Relaxed structures from a DFT study of a Si dangling bond (backed by two C and one O) near the interface of SiO2 on 3C-SiC(001)

They can include metastable forms and reference structures, such as a clean host or a free molecule. Learned potentials proposed many of the starting structures, and made any amorphous part.

A periodic cell (C156H7O146Si230, charge +1), relaxed in HSE06:
539
Lattice="11.1075 11.1075 0 -11.1075 11.1075 0 -0.1106 0.0159 25.7535" pbc="T T T"
O -0.944 1.269 0.003
O -6.149 9.171 0.039
O 4.94 9.179 0.041
O 0.64 10.042 0.023
O -7.651 11.362 0.008
O 3.441 11.364 0.02
O -1.644 19.095 0.032
O 0.622 21.165 0.018
O -1.686 8.117 0.062
Si 0.555 4.413 0.487
Si 3.531 5.68 0.471
Si 0.584 15.483 0.507
Si -3.199 15.983 0.539
Si 3.489 16.817 0.514
Si -3.201 4.925 0.569
Si -5.372 7.879 0.649
Si 5.783 7.919 0.616
Si 8.602 9.244 0.608
Si -2.571 9.31 0.725
Si -8.413 12.642 0.668
Si 2.722 12.659 0.688
Si -1.734 2.459 0.819
Si -0.91 6.912 0.831
Si 1.488 8.854 0.782
Si -0.104 11.198 0.847
Si 10.972 11.218 0.83
Si 6.664 12.114 0.763
Si -1.68 13.541 0.806
Si -5.926 14.409 0.794
Si 5.154 14.473 0.841
Si -0.876 17.953 0.843
Si 1.473 19.972 0.764
Si -6.939 10.251 0.896
Si 4.197 10.283 0.917
Si -4.44 12.097 0.937
C 2.077 5.058 1.541
C 4.621 6.809 1.603
C 2.063 16.163 1.582
C -6.531 6.828 1.657
C -3.938 8.525 1.728
C 7.201 8.561 1.685
C -4.625 15.362 1.705
C 6.472 15.422 1.737
C -0.465 3.443 1.761
C -2.184 5.959 1.783
C 0.39 7.763 1.825
C -1.391 10.266 1.832
C 9.697 10.262 1.786
C -9.845 12.04 1.77
C 1.273 12.035 1.784
C -3.019 12.739 1.84
C -7.267 13.601 1.798
C 3.825 13.629 1.84
C -0.455 14.522 1.775
C -2.191 17.028 1.763
C 0.401 18.859 1.817
C -8.245 9.435 1.882
C 2.876 9.433 1.88
C -5.588 11.086 1.877
C 5.507 11.149 1.887
C 8.04 12.799 1.852
Si 2.924 3.83 2.778
Si -5.586 5.577 2.79
Si 5.533 5.562 2.753
Si 1.27 6.396 2.773
Si -3.078 7.23 2.84
Si -7.37 8.083 2.844
Si 3.763 8.076 2.816
Si 2.919 14.939 2.812
Si 1.264 17.501 2.789
Si -3.076 18.349 2.8
Si 0.409 2.197 2.857
Si -1.317 4.701 2.877
Si -0.501 8.988 2.922
Si -4.731 9.781 2.912
Si 6.382 9.831 2.865
Si -9.051 10.737 2.927
Si 2.075 10.731 2.937
Si 8.874 11.52 2.904
Si 0.423 13.289 2.878
Si -3.861 14.117 2.898
Si 7.249 14.131 2.9
Si -1.319 15.791 2.873
Si -0.515 20.104 2.893
Si -2.198 11.491 2.957
Si -6.458 12.399 2.958
Si 4.661 12.402 2.963
C -0.896 1.301 3.929
C 1.681 3.021 3.944
C 4.23 4.703 3.856
C -0.016 5.563 3.912
C -4.349 6.417 3.937
C 2.519 7.225 3.913
C -1.793 8.102 3.946
C -6.057 8.945 3.937
C 5.07 8.946 3.906
C 4.22 15.821 3.886
C -0.03 16.665 3.914
C -4.341 17.516 3.902
C 2.502 18.336 3.936
C -1.794 19.208 3.924
C -2.587 3.864 3.978
C 0.783 9.857 3.982
C -3.482 10.651 4.006
C 7.627 10.665 3.992
C -7.742 11.545 3.999
C 3.364 11.553 4.013
C -0.888 12.403 3.956
C -5.155 13.26 3.972
C 5.95 13.282 3.987
C 1.672 14.127 3.969
C -2.587 14.944 3.969
C 0.771 20.966 3.969
Si -1.743 2.573 5.043
Si 0.819 4.292 5.029
Si -3.471 5.142 5.036
Si 3.379 5.968 5
Si -0.898 6.831 5.017
Si -5.193 7.682 5.042
Si 5.922 7.684 5.013
Si 1.661 8.534 5.016
Si 8.483 9.383 5.045
Si 4.224 10.237 5.035
Si 11.042 11.136 5.047
Si -6.038 14.554 5.019
Si 5.07 14.556 5.032
Si 0.811 15.398 5.04
Si -3.473 16.248 5.019
Si 3.37 17.079 5.019
Si -0.908 17.942 5.008
Si 1.642 19.648 5.019
Si -2.62 9.373 5.07
Si -6.894 10.237 5.05
Si -0.052 11.127 5.068
Si -4.322 11.958 5.069
Si 6.787 11.969 5.056
Si -8.596 12.848 5.056
Si 2.514 12.843 5.069
Si -1.741 13.672 5.059
C -0.462 3.433 6.124
C 2.099 5.135 6.11
C -2.181 5.99 6.118
C -6.474 6.837 6.118
C 4.642 6.834 6.099
C 0.377 7.692 6.101
C -3.909 8.533 6.139
C 7.201 8.531 6.121
C -8.185 9.396 6.116
C 2.935 9.393 6.112
C -1.334 10.251 6.127
C 9.77 10.254 6.114
C -5.613 11.103 6.133
C 5.5 11.104 6.127
C -9.88 11.984 6.128
C 1.228 11.983 6.143
C -3.032 12.816 6.125
C 8.079 12.821 6.121
C -7.307 13.693 6.122
C 3.798 13.695 6.134
C -0.469 14.539 6.135
C -4.754 15.397 6.101
C 6.353 15.402 6.116
C 2.089 16.244 6.121
C -2.187 17.092 6.108
C 0.365 18.8 6.101
Si 0.378 2.151 7.224
Si 2.94 3.861 7.211
Si -1.328 4.71 7.213
Si 5.495 5.566 7.194
Si 1.234 6.417 7.196
Si -3.035 7.263 7.223
Si -7.332 8.119 7.207
Si 3.785 8.116 7.199
Si -0.468 8.973 7.204
Si -4.751 9.823 7.224
Si 6.359 9.822 7.213
Si -9.036 10.69 7.211
Si 2.08 10.685 7.213
Si -2.181 11.531 7.212
Si 8.925 11.534 7.202
Si -6.463 12.398 7.214
Si 4.647 12.395 7.212
Si 0.378 13.257 7.234
Si -3.895 14.109 7.193
Si 7.215 14.108 7.193
Si 2.936 14.967 7.218
Si -1.334 15.819 7.215
Si 5.494 16.672 7.205
Si 1.224 17.527 7.2
Si -3.039 18.372 7.212
Si -0.477 20.085 7.198
C -0.907 1.275 8.291
C 1.661 3.013 8.307
C -2.614 3.842 8.287
C 4.217 4.719 8.282
C -0.042 5.573 8.296
C -4.332 6.405 8.289
C 2.494 7.283 8.285
C -1.737 8.129 8.297
C -6.049 8.976 8.295
C 5.063 8.973 8.291
C 0.795 9.833 8.297
C -3.45 10.677 8.292
C 7.658 10.676 8.286
C -7.757 11.549 8.3
C 3.354 11.547 8.303
C -0.909 12.383 8.298
C -5.165 13.254 8.275
C 5.944 13.252 8.277
C 1.657 14.119 8.315
C -2.619 14.95 8.288
C 4.213 15.826 8.289
C -0.049 16.68 8.299
C -4.333 17.512 8.283
C 2.487 18.391 8.289
C -1.743 19.235 8.292
C 0.789 20.942 8.294
Si -1.762 2.55 9.374
Si 0.803 4.295 9.396
Si -3.479 5.12 9.369
Si 3.342 6.002 9.361
Si -0.883 6.858 9.398
Si -5.186 7.689 9.37
Si 5.922 7.689 9.368
Si 1.638 8.559 9.394
Si -2.579 9.409 9.393
Si 8.525 9.409 9.389
Si -6.905 10.261 9.382
Si 4.205 10.258 9.382
Si -0.065 11.103 9.403
Si 11.04 11.104 9.399
Si -4.295 11.97 9.358
Si 6.812 11.967 9.356
Si -8.604 12.84 9.399
Si 2.504 12.837 9.403
Si -1.764 13.66 9.379
Si -6.024 14.542 9.354
Si 5.083 14.538 9.355
Si 0.799 15.402 9.4
Si -3.481 16.23 9.369
Si 3.339 17.109 9.364
Si -0.888 17.967 9.397
Si 1.633 19.668 9.394
C -2.184 5.979 10.417
C -6.498 6.843 10.437
C 4.609 6.844 10.438
C -3.866 8.532 10.42
C 7.24 8.531 10.421
C -5.585 11.128 10.403
C 5.523 11.125 10.405
C -7.291 13.719 10.449
C -2.187 17.087 10.42
C -0.489 3.406 10.45
C 2.071 5.189 10.477
C 0.383 7.736 10.531
C -8.21 9.411 10.482
C 2.897 9.411 10.486
C -1.316 10.257 10.544
C 9.79 10.255 10.54
C -9.914 11.975 10.471
C 1.192 11.975 10.477
C -3.017 12.793 10.48
C 8.091 12.79 10.476
C 3.815 13.717 10.452
C -0.492 14.514 10.457
C -4.758 15.363 10.465
C 6.35 15.36 10.463
C 2.068 16.295 10.479
C 0.379 18.842 10.531
Si -4.724 9.829 11.445
Si 6.381 9.827 11.448
Si 2.95 3.919 11.527
Si -1.364 4.688 11.49
Si 5.467 5.567 11.507
Si -3.018 7.242 11.509
Si -7.347 8.113 11.545
Si 3.756 8.112 11.549
Si -6.416 12.414 11.485
Si 4.689 12.41 11.487
Si 7.228 14.055 11.546
Si 2.949 15.025 11.53
Si -1.365 15.798 11.495
Si 5.469 16.672 11.504
Si -3.02 18.351 11.512
Si 0.354 2.147 11.572
Si 1.215 6.453 11.629
Si -9.058 10.722 11.562
Si 2.045 10.721 11.569
Si -2.169 11.54 11.649
Si 8.936 11.538 11.645
Si 0.353 13.255 11.581
Si -3.88 14.059 11.55
Si 1.214 17.56 11.63
Si -0.466 8.991 11.69
Si -0.468 20.098 11.688
C 1.696 3.02 12.542
C -4.342 6.41 12.517
C -6.01 8.999 12.476
C 5.093 8.996 12.48
C -7.712 11.593 12.508
C 3.392 11.591 12.514
C 1.694 14.129 12.55
C -4.345 17.519 12.52
C -2.639 3.844 12.595
C -0.12 5.54 12.572
C -3.487 10.616 12.611
C 7.619 10.615 12.614
C -2.641 14.955 12.601
C -0.12 16.648 12.577
C 4.198 4.767 12.674
C -1.76 8.039 12.715
C -5.132 13.199 12.667
C 5.974 13.196 12.666
C 4.201 15.873 12.671
C -1.761 19.148 12.72
C -0.928 1.333 12.818
C 2.489 7.292 12.817
C 0.792 9.929 12.824
C -0.933 12.443 12.832
C 2.497 18.398 12.81
C 0.798 21.034 12.812
Si -5.122 7.756 13.519
Si 5.978 7.752 13.523
Si -6.863 10.286 13.488
Si 4.237 10.28 13.493
Si 0.782 4.263 13.566
Si -3.623 5.073 13.592
Si -8.44 12.929 13.58
Si 2.667 12.928 13.586
Si -6.028 14.538 13.638
Si 5.081 14.536 13.637
Si 0.779 15.371 13.576
Si -3.626 16.184 13.597
Si -2.747 9.276 13.726
Si 8.355 9.275 13.733
Si -4.481 11.732 13.712
Si 6.619 11.73 13.713
Si -1.68 2.805 13.817
Si -1.157 6.556 13.754
Si -1.686 13.917 13.829
Si -1.156 17.664 13.76
Si 1.861 19.879 13.847
Si 3.601 6.144 13.885
Si 1.847 8.773 13.863
Si 3.612 17.251 13.881
Si 0.196 0.28 13.953
Si 0.189 11.393 13.978
O -0.355 3.511 14.423
O -2.479 5.846 14.432
O -6.232 7.035 14.403
O 4.87 7.028 14.408
O -4.01 8.499 14.437
O 7.089 8.497 14.441
O -7.931 9.541 14.407
O 3.17 9.536 14.417
O -5.782 11.034 14.397
O 5.32 11.029 14.398
O -7.252 13.731 14.407
O 3.857 13.731 14.408
O -0.358 14.619 14.435
O -4.834 15.388 14.406
O 6.277 15.385 14.403
O -2.481 16.957 14.436
H 1.714 4.893 14.459
O -9.556 12.172 14.459
O 1.551 12.175 14.471
H 1.712 16.004 14.468
H -1.889 9.792 14.784
H 9.203 9.786 14.798
O -0.257 6.601 15.083
O -3.593 11.75 15.055
O 7.498 11.753 15.06
O -0.253 17.695 15.09
O -2.546 2.813 15.206
O -2.559 13.929 15.216
O 1.143 8.614 15.308
O 1.169 19.701 15.289
O 3.184 5.739 15.405
O 10.659 11.193 15.448
O 3.211 16.835 15.402
O -0.448 11.218 15.486
Si 0.413 7.516 16.21
Si -3.236 12.822 16.189
Si 7.884 12.823 16.186
Si 0.446 18.611 16.199
Si -0.568 0.783 16.916
Si 2.63 5.608 16.907
O 2.082 15.2 16.947
Si 2.664 16.701 16.906
O 0.187 2.208 16.961
O 2.048 4.109 16.967
H 5.873 9.635 16.953
Si -0.579 11.903 16.962
O -4.563 13.214 17.011
O 0.212 13.308 17.039
O 6.579 13.261 17.015
O 1.431 6.672 17.123
O -0.693 8.173 17.147
H -5.275 9.67 17.122
O 1.464 17.768 17.115
O -0.642 19.312 17.12
O -2.149 12.224 17.201
O 8.969 12.189 17.175
Si 1.137 3.136 17.861
O 5.915 9.604 17.909
Si 1.18 14.264 17.89
O -5.414 15.411 17.99
O 3.689 5.902 18.089
O -5.142 9.68 18.07
O 5.778 15.453 18.074
O 3.719 16.979 18.098
O -0.064 22.055 18.122
O 6.081 6.951 18.172
O -0.14 10.947 18.183
O -5.057 7.029 18.273
O 8.235 8.375 18.344
Si -5.056 13.893 18.395
Si 6.114 13.913 18.421
O -2.862 8.37 18.493
Si -1.358 19.023 18.531
Si 5.199 5.694 18.635
Si -1.346 7.891 18.594
O -8.983 13.201 18.6
Si 6.662 8.382 18.651
O 2.178 13.267 18.67
Si 5.219 16.829 18.698
Si -4.434 8.426 18.799
O -1.304 17.43 18.832
O 0.279 4.085 18.856
O -1.304 6.298 18.902
O 0.357 15.268 18.858
O -6.345 13.154 19.086
O 4.822 13.156 19.085
O -3.772 13.911 19.377
O 7.411 13.883 19.384
O -0.61 19.968 19.632
Si -0.524 21.599 19.607
Si -0.589 5.113 19.743
O -0.549 8.831 19.667
Si -0.519 10.465 19.682
Si -7.841 13.304 19.724
Si -0.588 16.266 19.697
Si 3.348 13.313 19.769
O 9.093 11.031 19.899
O -2.01 10.918 20.103
O 5.39 5.575 20.238
O 6.472 8.6 20.247
O 3.13 3.671 20.348
O -5.703 5.628 20.305
O -4.62 8.658 20.402
O -1.686 15.299 20.376
O -1.686 4.188 20.493
O 3.31 14.759 20.457
O -10.667 11.173 20.711
O 0.48 11.177 20.731
Si -2.965 14.373 20.695
Si -2.957 3.218 20.752
O 0.353 5.949 20.762
O 0.266 17.12 20.773
O 2.031 8.241 20.91
O 6.66 11.143 20.921
O -8.273 12.301 20.924
O 2.894 12.278 20.931
O 1.98 19.373 20.896
O -4.477 11.218 20.966
O 4.317 9.718 21.133
O -6.843 9.759 21.104
Si 8.244 11.408 21.209
Si 5.92 9.728 21.264
Si -5.252 9.827 21.328
Si -2.902 11.474 21.313
O 2.788 17.027 21.418
O 2.864 5.913 21.474
Si 1.515 6.792 21.466
O -2.559 13.036 21.51
O 8.539 12.966 21.546
Si 1.46 17.927 21.463
O -4.01 4.023 21.647
O -3.937 15.225 21.631
Si -5.162 5.126 21.739
Si -9.538 11.679 21.749
Si -5.216 16.177 21.685
Si 3.193 4.381 21.785
Si 1.625 11.676 21.758
Si 3.232 15.554 21.846
Si -8.132 9.148 21.857
Si 3.017 9.134 21.877
O 8.713 10.41 22.424
O -6.423 15.348 22.37
O -8.966 10.374 22.498
O 2.179 10.363 22.501
O 4.691 15.588 22.524
O -4.561 6.35 22.579
O -4.818 17.406 22.616
O -2.569 10.66 22.706
O 2.14 3.828 22.848
O 6.346 9.447 22.811
O 0.971 1.58 22.896
O -4.96 9.679 22.939
O 1.037 12.691 22.902
O 2.167 14.967 22.88
O 1.123 7.009 23.035
O 1.101 18.145 23.04
O -7.662 8.174 23.067
O 3.456 8.187 23.115
O -2.874 18.91 23.346
Si 7.875 9.39 23.37
O -3.055 8.124 23.622
Si -3.484 9.681 23.61
Si 1.433 2.816 23.857
Si 1.481 13.925 23.873
Si -3.976 17.847 23.895
Si -3.986 6.838 23.98
Si 2.386 7.354 23.988
Si 2.369 18.492 23.983
O 3.026 6.076 24.699
O 0.387 3.627 24.799
O 0.402 14.684 24.826
O -3.393 16.66 24.812
O 2.937 17.217 24.753
O -3.279 5.713 24.882
O 8.071 9.868 24.907
O -5.175 7.212 24.991
O 6.11 7.358 24.956
O -8.688 13.461 25.042
O 2.469 13.489 25.063
O -3.39 10.201 25.219
O 2.013 19.401 25.218
O 1.966 8.172 25.264
H 7.051 11.353 25.419
O -2.615 3.589 25.711
O -0.254 5.813 25.708
O -5.26 13.188 25.726
O 5.76 13.335 25.732
O -2.598 14.639 25.709
O -6.755 15.556 25.697
O 4.319 15.62 25.744
O -0.225 16.868 25.71
O -1.038 12.35 25.751
